First-principles data

crystal, space group, system, method, remark, result
MoN, Pnma, "Rh migration by the vacancy mechanism, on Mo's site, paired with a vacancy of Mo, axes b < c < a, rich limits set by the pure elements or spontaneous vacancies, ignoring other compounds", PBEsol on r2SCAN geometries, "the same calculation in r2SCAN missed its lab check; the perfect host can distort, which makes this less sure; diffusion in real samples may be far faster", "activation energy of diffusion with equilibrium vacancies, Mo-rich 3.80 eV; activation energy of diffusion with equilibrium vacancies, N-rich 2.72 eV"
metallic silver, Fm-3m, "vacancy-mediated rhodium diffusion, substitutional on the Ag site, paired with V_Ag", RPBE on r2SCAN geometries, the same calculation in r2SCAN missed its lab check on differences between solutes, "E_a for diffusion, equilibrium c_v 1.84 eV; activation energy of diffusion at a fixed vacancy concentration 1.21 eV"
zirconium boride, P6/mmm, "vacancy-mediated platinum diffusion, Zr-site species + V_Zr pair, chemical-potential range cut off by elemental precipitation or spontaneous vacancies, stability against other compounds not imposed", r2SCAN meta-GGA, this method missed its lab check; may not be converged with the cell's size; an upper bound; diffusion in real samples may be far faster, "activation energy of diffusion with equilibrium vacancies, Zr-rich 9.22 eV; activation energy of diffusion with equilibrium vacancies, B-rich 6.02 eV"
scandium trialuminide, Pm-3m, "vacancy-mediated potassium diffusion, Al-site species + V_Al pair, chemical-potential range cut off by elemental precipitation or spontaneous vacancies, stability against other compounds not imposed", r2SCAN meta-GGA, this method missed its lab check; diffusion in real samples may be far faster, "activation energy of diffusion with equilibrium vacancies, Al-rich 2.43 eV; activation energy of diffusion with equilibrium vacancies, Sc-rich 1.77 eV"
dipalladium silicide, P-62m, "vacancy-mediated osmium diffusion, Pd-site species + V_Pd pair, chemical-potential range cut off by elemental precipitation or spontaneous vacancies, stability against other compounds not imposed", optB86b-vdW on r2SCAN geometries, the same calculation in r2SCAN missed its lab check; diffusion in real samples may be far faster, "activation energy of diffusion with equilibrium vacancies, Pd-rich 2.94 eV; activation energy of diffusion with equilibrium vacancies, Si-rich 1.93 eV"
VN, P-6m2, "Ni migration by the vacancy mechanism, on V's site, paired with a vacancy of V, rich limits set by the pure elements or spontaneous vacancies, ignoring other compounds", optB86b-vdW on r2SCAN geometries, the same calculation in r2SCAN missed its lab check; diffusion in real samples may be far faster, "activation energy of diffusion with equilibrium vacancies, V-rich 6.61 eV; activation energy of diffusion with equilibrium vacancies, N-rich 3.88 eV"
elemental rhodium, Fm-3m, "vacancy-mediated cadmium diffusion, substitutional on the Rh site, paired with V_Rh", PBEsol on r2SCAN geometries, the same calculation in r2SCAN missed its lab check on differences between solutes, "E_a for diffusion, equilibrium c_v 3.91 eV; activation energy of diffusion at a fixed vacancy concentration 1.74 eV"
Mo3Al, Pm-3n, "vacancy-mediated bismuth diffusion, Mo-site species + V_Mo pair, chemical-potential range cut off by elemental precipitation or spontaneous vacancies, stability against other compounds not imposed", PBEsol on r2SCAN geometries, the same calculation in r2SCAN missed its lab check; an upper bound; diffusion in real samples may be far faster, "activation energy of diffusion with equilibrium vacancies, Mo-rich 5.44 eV; activation energy of diffusion with equilibrium vacancies, Al-rich 5.12 eV"
IrO2, P42/mnm, "Cr migration by the vacancy mechanism, on Ir's site, paired with a vacancy of Ir, rich limits set by the pure elements or spontaneous vacancies, ignoring other compounds", optB86b-vdW on r2SCAN geometries, the same calculation in r2SCAN missed its lab check; diffusion in real samples may be far faster, "activation energy of diffusion with equilibrium vacancies, Ir-rich 7.30 eV; activation energy of diffusion with equilibrium vacancies, O-rich 4.46 eV"
titanium(IV) carbide, Fm-3m, "vacancy-mediated cadmium diffusion, C-site species + V_C pair, chemical-potential range cut off by elemental precipitation or spontaneous vacancies, stability against other compounds not imposed", PBEsol on r2SCAN geometries, the same calculation in r2SCAN missed its lab check; diffusion in real samples may be far faster, "activation energy of diffusion with equilibrium vacancies, Ti-rich 2.97 eV; activation energy of diffusion with equilibrium vacancies, C-rich 3.64 eV"
rhenium, P63/mmc, "vacancy-mediated zinc diffusion, substitutional on the Re site, paired with V_Re", PBEsol on r2SCAN geometries, the same calculation in r2SCAN missed its lab check on differences between solutes, "E_a for diffusion, equilibrium c_v 5.12 eV; activation energy of diffusion at a fixed vacancy concentration 1.62 eV"
molybdenum hemicarbide, Pbcn, "vacancy-mediated lithium diffusion, on the Mo site, paired with a V_Mo, axes a < c < b, rich limits from the pure elements or spontaneous vacancy formation, competing phases ignored", optB86b-vdW on r2SCAN geometries, the same calculation in r2SCAN missed its lab check; diffusion in real samples may be far faster, "activation energy of diffusion with equilibrium vacancies, Mo-rich 5.36 eV; activation energy of diffusion with equilibrium vacancies, C-rich 5.08 eV"
columbium carbide, Fm-3m, "vacancy-mediated cadmium diffusion, Nb-site species + V_Nb pair, chemical-potential range cut off by elemental precipitation or spontaneous vacancies, stability against other compounds not imposed", r2SCAN meta-GGA, this method missed its lab check; an upper bound; diffusion in real samples may be far faster, "activation energy of diffusion with equilibrium vacancies, Nb-rich 6.75 eV; activation energy of diffusion with equilibrium vacancies, C-rich 6.69 eV"
ruthenium monosilicide, Pm-3m, "vacancy-mediated yttrium diffusion, Ru-site species + V_Ru pair, chemical-potential range cut off by elemental precipitation or spontaneous vacancies, stability against other compounds not imposed", RPBE on r2SCAN geometries, the same calculation in r2SCAN missed its lab check; may not be converged with the cell's size; an upper bound; diffusion in real samples may be far faster, "activation energy of diffusion with equilibrium vacancies, Ru-rich 3.60 eV; activation energy of diffusion with equilibrium vacancies, Si-rich 3.13 eV"
gold dialuminide, Fm-3m, "vacancy-mediated copper diffusion, Al-site species + V_Al pair, chemical-potential range cut off by elemental precipitation or spontaneous vacancies, stability against other compounds not imposed", optB86b-vdW on r2SCAN geometries, the same calculation in r2SCAN missed its lab check; an upper bound; diffusion in real samples may be far faster, "activation energy of diffusion with equilibrium vacancies, Au-rich 1.96 eV; activation energy of diffusion with equilibrium vacancies, Al-rich 2.62 eV"
Zr, P63/mmc, "Y migration by the vacancy mechanism, on Zr's site, paired with a vacancy of Zr", optB86b-vdW on r2SCAN geometries, the same calculation in r2SCAN missed its lab check on differences between solutes, "E_a for diffusion, equilibrium c_v 2.63 eV; activation energy of diffusion at a fixed vacancy concentration 0.46 eV"
gold, Fm-3m, "vacancy-mediated molybdenum diffusion, substitutional on the Au site, paired with V_Au", PBEsol on r2SCAN geometries, the same calculation in r2SCAN missed its lab check on differences between solutes, "E_a for diffusion, equilibrium c_v 2.22 eV; activation energy of diffusion at a fixed vacancy concentration 1.57 eV"
Ni2Al3, P-3m1, "Ge migration by the vacancy mechanism, starting from Ge on Ni's site and a vacancy of Ni, whose lowest pair has Ge moved to Al's site, rich limits set by the pure elements or spontaneous vacancies, ignoring other compounds", RPBE on r2SCAN geometries, the same calculation in r2SCAN missed its lab check; an upper bound; diffusion in real samples may be far faster, "activation energy of diffusion with equilibrium vacancies, Ni-rich 4.22 eV; activation energy of diffusion with equilibrium vacancies, Al-rich 2.73 eV"
moly disilicide, I4/mmm, "vacancy-mediated vanadium diffusion, Mo-site species + V_Mo pair, chemical-potential range cut off by elemental precipitation or spontaneous vacancies, stability against other compounds not imposed", optB86b-vdW on r2SCAN geometries, the same calculation in r2SCAN missed its lab check; may not be converged with the cell's size; an upper bound; diffusion in real samples may be far faster, "activation energy of diffusion with equilibrium vacancies, Mo-rich 9.52 eV; activation energy of diffusion with equilibrium vacancies, Si-rich 8.15 eV"
niobium subnitride, P-31m, "vacancy-mediated tantalum diffusion, Nb-site species + V_Nb pair, chemical-potential range cut off by elemental precipitation or spontaneous vacancies, stability against other compounds not imposed", RPBE on r2SCAN geometries, the same calculation in r2SCAN missed its lab check; diffusion in real samples may be far faster, "activation energy of diffusion with equilibrium vacancies, Nb-rich 5.93 eV; activation energy of diffusion with equilibrium vacancies, N-rich 4.71 eV"
divanadium nitride, P-31m, "vacancy-mediated potassium diffusion, at a V lattice site with a paired V vacancy, rich limits bounded by the pure elements or by spontaneously forming vacancies, no competing compounds included", optB86b-vdW on r2SCAN geometries, the same calculation in r2SCAN missed its lab check; diffusion in real samples may be far faster, "activation energy of diffusion with equilibrium vacancies, V-rich 4.60 eV; activation energy of diffusion with equilibrium vacancies, N-rich 2.95 eV"
W, Pm-3n, "Ga migration by the vacancy mechanism, on W's site, paired with a vacancy of W", optB86b-vdW on r2SCAN geometries, the same calculation in r2SCAN missed its lab check on differences between solutes, "E_a for diffusion, equilibrium c_v 6.12 eV; activation energy of diffusion at a fixed vacancy concentration 2.51 eV"
tungsten silicide, I4/mmm, "vacancy-mediated palladium diffusion, Si-site species + V_Si pair, chemical-potential range cut off by elemental precipitation or spontaneous vacancies, stability against other compounds not imposed", optB86b-vdW on r2SCAN geometries, the same calculation in r2SCAN missed its lab check; may not be converged with the cell's size; diffusion in real samples may be far faster, "activation energy of diffusion with equilibrium vacancies, W-rich 2.21 eV; activation energy of diffusion with equilibrium vacancies, Si-rich 2.67 eV"
V2AlC, P63/mmc, "Pd migration by the vacancy mechanism, on Al's site, paired with a vacancy of Al", RPBE on r2SCAN geometries, the same calculation in r2SCAN missed its lab check; diffusion in real samples may be far faster, "diffusion activation energy at the equilibrium vacancy concentration, bulk Al reference 3.58 eV"